First-principles data

Compound	Space group	Theory	Remark	ΔE_mix vs. F-43m CdTe and F-43m MgTe [meV/atom]
ordered Mg0.25Cd0.75Te	P-43m, #215	PBE+D3	doubtful: it includes the strain energy of another functional's geometry	-0.307